An O atom (neighbours Ga at 1.92 Å (which has 4 O), Zn at 2.00 Å (4 O), In at 2.17 Å (4 O), Zn at 2.19 Å (4 O); 3.05 Å from the defect) at an O vacancy (charge +1; the missing O was bonded to 2 In and 1 Ga; nearest metals In at 1.6 Å, In at 2.3 Å, Ga at 2.8 Å, Zn at 3.3 Å and Ga at 3.4 Å) in amorphous In-Ga-Zn-O (In:Ga:Zn = 1:3:2) was studied in DFT (r2SCAN) (remark: not checked against measurements; a learned potential made the glass; this form is never the stable one in HSE06), where its A_iso(¹⁷O) equals -36.6 MHz, its principal ¹⁷O HFCC (smallest in magnitude) equals -30.0 MHz, its ¹⁷O hyperfine principal value (intermediate in magnitude) equals -30.2 MHz and its ¹⁷O hyperfine tensor eigenvalue of greatest magnitude equals -49.6 MHz.
Within DFT (LDA), HfO2 (polar orthorhombic Pca2₁) doped with In on 6.25% of the cation sublattice and charge-balanced by vacancies on 1.56% of O sites ((111) thin film under +2% biaxial strain, one quasirandom Hf30In2O63 supercell) (remark: not checked against measurements) is found to have an a-axis length of 5.235 angstrom, a b lattice parameter of 5.027 angstrom and a cell parameter c of 5.042 angstrom.
a vacuum-separated HfO2 (100) slab containing 6 cation planes and constructed from the non-centrosymmetric orthorhombic structure (space group Pca2_1) (polarization along c, NH3 adsorbed on both sides, 2 per side per 25 Å² surface cell) was studied in r2SCAN+rVV10 (remark: not checked against measurements; it may have no barrier to the lower form; only metastable), where its polar displacement in the middle of the film as a fraction of the bulk value, along the bulk displacement direction equals 97 %, its magnitude of the in-plane cation off-centering relative to the anions at the slab center equals 0.278 angstrom and its size of the out-of-plane polar shift between the cation and anion sublattices in the middle of the film equals 0.000 angstrom.
Within PBEsol + SOC + Landauer transport, the tantalum–copper interface formed by joining the bcc Ta(110) and fcc Cu(111) surfaces (lowest in energy among 3 small supercells, in bottom-up order, commensurate at 10:14 surface cells, at most 1.6% strain, 9° relative rotation of close-packed rows, roughly 50% of atoms randomly interchanged between the two interfacial monolayers) (remark: the same calculation in r2SCAN missed its lab check on sharp joins of pure metals; the mixing is imposed, and needn't be stable) is found to have a specific resistance (resistance × area) of 1.08 fΩ m², a mean electron reflectivity seen from the lower Ta of 68.6 %, an average probability that an electron coming from the upper Cu is reflected of 50.6 % and a conductance per area from the Landauer formula of 0.5507 ×10¹⁵ S/m².
the gas-phase dissociative electron attachment e⁻ + Hf(CH2tBu)Cl3 → Hf(CH2tBu)Cl2⁻ + Cl was studied in r2SCAN-D4//ωB97X-D3(BJ) (remark: not checked against measurements), where its thermochemical onset at 0 K equals 4.52 eV.
gaseous FeH(CO)2 (name: dicarbonylhydridoiron) was studied in binary-encounter-Bethe (BEB) theory on Hartree-Fock orbitals with an ωB97M-V threshold (remark: not checked against measurements; Hartree-Fock's electronic state may differ from DFT's; a ground state's spin is unsure), where its total electron impact ionisation cross-section at 8 eV equals 0.00971 Å², its total electron impact ionisation cross-section at 10 eV equals 0.195 Å², its total electron impact ionisation cross-section at 12 eV equals 0.556 Å², its total electron impact ionisation cross-section at 15 eV equals 1.20 Å², its total electron impact ionisation cross-section at 20 eV equals 2.44 Å² and its total electron impact ionisation cross-section at 30 eV equals 4.95 Å².
Rh thermal ALD process [RhCl(PF3)2]2/(CH3)2NNH2 on Rh(111) (doses: 10 Pa for 2 s then 100 Pa for 10 s, with 5 s purges) was studied in a mean-field microkinetic model on r2SCAN+rVV10//rev-vdW-DF2 (worse than guessing on published processes) (remark: this model missed its lab check; the slab's lower magnetic state isn't used; self-limited growth, with solid C favoured), where its net Rh GPC at 300 °C equals 3.8 atoms/nm² and its net Rh GPC at 400 °C equals 3.6 atoms/nm².
Ag substituting for Ta at the unstable stacking fault for 1/2[1-11] slip on (110) in elemental tantalum (Im-3m, cubic) was studied in DFT (r2SCAN), where its net atomic charge of Ag from Bader analysis, site nearest the fault plane equals -1.02 e, its nearest-neighbour distance of Ag at the site closest to the fault plane equals 2.845 angstrom, its net atomic charge of Ag from Bader analysis, far from the fault equals -1.04 e, its distance between Ag and its closest neighboring atom, far from the fault equals 2.909 angstrom and its relaxation volume far from the fault equals -1.1 Å³.
Within HSE06 + one-dimensional multiphonon theory, a vanadium substitutional on In in bixbyite diindium trioxide (In sublattice position coordinated by 6 O atoms, mean separation 2.19 Å, total spin magnetization 0 μB (charge state +2), 1 μB (charge state +1)) (remark: the host also self-traps holes; the repulsion is overstated; such values missed their lab check badly, and real capture can be far faster) is found to have a hole capture cross-section σp at 300 K via direct multiphonon emission, defect charge q = +1 before capture of 1.6e-22 cm², a hole capture cross-section σp at 150 K via direct multiphonon emission, defect charge q = +1 before capture of 1.8e-24 cm², a hole capture cross-section σp at 450 K via direct multiphonon emission, defect charge q = +1 before capture of 1.6e-21 cm², a nonradiative hole capture coefficient at 300 K, direct multiphonon emission, for a centre initially in charge state +1 of 8.1e-16 cm³/s and an apparent activation energy Eσ for hole capture at charge +1, from the cross-section near 300 K of 0.16 eV.
Within hybrid DFT (HSE06), a Pt interstitial in alpha-quartz silicon(IV) oxide (charge +1, spin 1/2, about C2 symmetry, nucleus: Si with 4 O at 1.59 to 1.68 Å, 2.92 Å from the atom with the most spin, mean of 2 alike) (remark: the isotropic part lacks core polarization) is found to have a ²⁹Si A-tensor principal component of least magnitude of 0.34 MHz, a median-magnitude eigenvalue of A(²⁹Si) of 1.53 MHz and a ²⁹Si HF tensor principal value Aii (largest in magnitude) of 1.88 MHz.
interstitial F at the coincidence interface of tetragonal MoSi2(110) with β-Si3N4(0001) (one solute atom per 0.53 nm², with Si3N4 strained 3.1% and 2.8% to fit a 3:1 surface-cell match at 29.9° rotation) was studied in DFT (r2SCAN) (remark: not checked against measurements; an idealized interface, with no sites tried inside the Si3N4; the fracture surfaces are metastable), where its free-surface segregation energy (interstitial, bulk MoSi2 reference, solute on the MoSi2 fracture face, negative = binding) equals -6.29 eV.
A vacancy of O next to interstitial H in InGaZnO4 (P2/m) (with its cations ordered, on the O site with 3 In + 1 Zn neighbours at a mean 2.12 Å, net spin 1 μB at charge +2 and 0 μB at charge +1, in a metastable form at charge +1) was studied in DD-r2SCAN (remark: one charge is never the lowest (negative U); the pair isn't bound at some charges; one vibration describes it poorly; from an extrapolated curve; such barriers missed their lab check, and real ones can be far lower), where its height of the crossing point above the initial-state minimum in the configuration coordinate diagram, electron capture at q = +2 equals 0.03 eV.
the aqueous cleavage of the Si-Si bond of SiF-Si under the dimer of a nine-atom cage cut from Si(100) and capped with H (a cluster model of silicon) by F⁻ (explicit solvation by 3 further H2O, 1 mol dm⁻³ etchant, by an associative mechanism) was studied in ωB97M-V/C-PCM//B3LYP-D4 (remark: this method missed its lab check; the change with temperature is unreliable; rough, as its top isn't a saddle), where its lg(k/s⁻¹) per bond from Eyring theory at 80 °C and c(etchant) = 1 mol/L equals 2.7.
An O atom (bonded to 3 Ga; 3.90 Å from the defect) at an O vacancy holding one H (charge +1; as H on metal; the missing O was bonded to 3 Ga; nearest metals Ga at 1.8 Å, Ga at 2.0 Å, Ga at 2.3 Å, Ga at 3.1 Å and Ga at 3.2 Å) in amorphous Ga2O3 was studied in HSE06 on r2SCAN geometries (remark: such values missed their lab check; a learned potential made the glass), where its C_Q (e²qQ/h) of ¹⁷O equals 4.64 MHz.
Within PBEsol on rescaled r2SCAN geometries, the F_Cu-H_i pair in copper (Fm-3m, cubic) (2.76 Å pair in a 108-site cell, 3 host atoms common to both first shells, H–Cu coordination number 6) (remark: not checked against measurements) is found to have an E_bind (> 0 attractive, < 0 repulsive) of 0.053 eV.
Within hybrid DFT (HSE06), a vacancy of Si next to interstitial O in beta-Si3N4 (P63/m) (charge -3, spin 1/2, about Cs symmetry, nucleus: Si with 4 N at 1.62 to 1.79 Å, 4.82 Å from the atom with the most spin) is found to have a net spin within the atom's Voronoi cell of 0.001 electrons.
a coherent rutile TiO2/SiO2 multilayer with periodic (100) stacking (1 and 1 cation planes in turn, stress-free, space group Cmmm) was studied in r2SCAN+rVV10 (remark: not checked against measurements), where its Si-site ECoN equals 6, its maximum deviation of silicon from its ideal crystallographic position equals 0.00 angstrom and its maximum deviation of oxygen from its ideal crystallographic position equals 0.10 angstrom.
Within DFT (r2SCAN), Si_Al substitution at the Σ3 (111)[1-10] STGB in CsCl-type RuAl (areal solute density 1.62 atoms/nm²) (remark: not checked against measurements; the solute's site lies off the boundary plane) is found to have an E_seg at the most stable site vs. the same site type in bulk RuAl (negative if bound) of 0.06 eV.
Within ωB97M-V//r2SCAN+rVV10 with a CCSD(T) cluster correction, the reaction O-H* + O-Si(SiCl3)Cl2* → (O)2Si(SiCl3)Cl* + HCl (later ligand exchange; following O-H* + Si2Cl6 → O-Si(SiCl3)Cl2* + HCl; the grafted Si is bonded to one O of the surface; SiCl3 = trichlorosilyl) on OH/H-terminated Si(100)-(2×1), one of each per dimer, with all OH groups on the same side of the dimer row (surface supercell of 1.18 nm²) (remark: r2SCAN+rVV10 missed its lab check on barriers; may be largely strain) is found to have an activation energy Ea of 1.12 eV and a reverse activation barrier measured from the adsorbed final state of 0.48 eV.
An O atom (bonded to 1 In and 2 Ga; 3.19 Å from the defect) at interstitial H (charge -1; as H on metal; nearest metals In at 1.8 Å, Ga at 2.1 Å, In at 2.3 Å, Ga at 3.3 Å and In at 3.4 Å) in a-InGaO (In:Ga = 1:1) was studied in LAK on r2SCAN geometries (remark: such values missed their lab check; a learned potential made the glass; usually not the lowest form at this charge), where its C_Q (e²qQ/h) of ¹⁷O equals 4.84 MHz.
an isolated pair of neutral He and La atoms (lowest electronic state found, spin-unrestricted) was studied in scalar-relativistic LDA (remark: unlike r2SCAN's), where its net number of unpaired electrons at 2.8 Å equals 1, its net number of unpaired electrons at 3 Å equals 1 and its net number of unpaired electrons at 3.25 Å equals 1.
Within ωB97M-V//ωB97X-D3(BJ), the gas-phase fragmentation reaction [SnH3(SH)]⁺ → [SH]⁺ + SnH3 (remark: not checked against measurements) is found to have a ΔE of dissociation at 0 K of 4.23 eV.
Within PBEsol on HSE06 geometries, interstitial C (charge 0; spin moment 2 μB; 4.2 Å into the 4H-SiC from the interface at the Si face (0001) of 4H-SiC; nearest its centre are C at 0.0 Å, C at 1.4 Å and Si at 1.8 Å) in a stack of SiO2 on 4H-SiC(0001) and (000-1) (remark: atoms' shifts narrowly missed their lab check; one small model of the interface) is found to have a defect-induced initial-state C 1s CLS of a single atom at 1.4 Å from the centre of the defect of -0.40 eV, a defect-induced initial-state Si 2p binding-energy shift for one atom 1.8 Å from the defect center (lower-valued of 2 site types at that distance) of -0.54 eV, a defect-induced Si 2p core-level binding energy shift (initial-state approximation, single atom at 1.8 Å from the defect centre, higher-valued of 2 groups there) of -0.17 eV, a mean initial-state Si 2p core-electron binding energy shift (ΔCEBE) induced by the defect on 2 atoms lying 2.6 Å from its centre of -0.19 eV, a defect-induced initial-state C 1s CLS of a single atom at 2.7 Å from the centre of the defect of -0.28 eV and a mean initial-state C 1s core-electron binding energy shift (ΔCEBE) induced by the defect on 2 atoms lying 2.8 Å from its centre of -0.07 eV.
Within r2SCAN+rVV10//rev-vdW-DF2, Ru(CO)3 on Ru(10-15) (remark: the same calculation in rev-vdW-DF2 missed its lab check) is found to have a ΔE_form (ref. Ru(s), CH4(g), H2O(g), H2(g)) of 3.14 eV.
AgLi2Sn (F-43m, cubic) was studied in hybrid DFT (HSE06) (remark: not checked against measurements), where its resistivity–mean free path product, constant-λ approximation equals 12.2 ×10⁻¹⁶ Ω m².
one Zn atom on free-standing monolayer 1H-MoSe2 with two neighbouring empty Se columns (at the transition state for passing through) was studied in r2SCAN+rVV10, where its distance of the atom from the monolayer mid-plane equals 0.00 angstrom, its atoms-in-molecules (AIM) charge on Zn equals 0.23 e, its Hirshfeld spin moment of Zn equals 0.13 μ_B, its total spin moment of the cell equals 2 μ_B, its closest Zn–Mo distance equals 2.42 angstrom and its E_def(sheet) equals 0.58 eV.
the RhCl(CO)2* + AlCl2* → Rh(CO)2* + AlCl3* step on the (110) surface of RhAl with mixed Al/Rh termination was studied in r2SCAN+rVV10//rev-vdW-DF2 (remark: the same calculation in rev-vdW-DF2 missed its lab check; close to its periodic image, so may depend on the cell's size; the saddle is only one stage's, and another may be higher; DFT didn't follow the whole path; the top lies below the separated reactants or products), where its activation energy relative to the separately adsorbed reactants equals -0.07 eV.
[GaCl2(H2O)4]⁺ in aqueous solution (singlet octahedral complex) was studied in ωB97M-V/SMD//B3LYP-D4 with no outer waters, where its Wiberg bond index (WBI) between Ga and Cl equals 0.73 and its Ga–OH₂ bond order (Wiberg) equals 0.35.
Within rev-vdW-DF2, the band of the up-and-down vibration of H bonded to three Mo (mixed with the in-plane vibration of H bonded to three Mo; one mode per cell) at the reacting site after the step NH3 → NH2* + H* (NH3 dissociates at a bond to H) on clean Mo(110) (simulation cell of 1.1 nm²) (remark: not checked against measurements; the product may have lower forms) is found to have an out-of-plane IR intensity per cell of 0.5 km/mol.
An ordered monolayer of the carboxylic acid C13H26O2 (R-COOH → RCOO* + ½ H2, R = dodecyl) on adsorbate-free TiN(100) (grafting density 3.74 molecules/nm², 1 per simulation cell) was studied in optB88-vdW on rev-vdW-DF2 geometries (remark: not checked against measurements; noisy by about 0.05 eV), where its surface work function prior to functionalisation equals 3.20 eV.
Within DFT (PBEsol), wurtzite AlN with Y on 8.33% of the cation sites ((0001) film at +2% biaxial strain, one quasi-random Al44Y4N48 cell) (remark: not checked against measurements) is found to have a static dielectric constant perpendicular to c at fixed strain of 9.34 and a static dielectric tensor component ε33 at fixed strain of 11.62.
Within r2SCAN+rVV10, a rutile cell of 8 TiO2 formula units in which zirconium replaces 3 of the titanium atoms (one quasirandom arrangement, vanishing stress tensor, sp. gr. Cm, ideal rutile crystal axes labeled so that a ≤ b) (remark: not checked against measurements; undoped rutile TiO2 comes out much too soft; includes local shifts around the defects) is found to have a mean polar displacement Δ_Ti along a of 0.003 angstrom, a polar displacement parallel to b averaged over titanium sites of 0.094 angstrom and a mean Ti polar displacement along the c axis of 0.000 angstrom.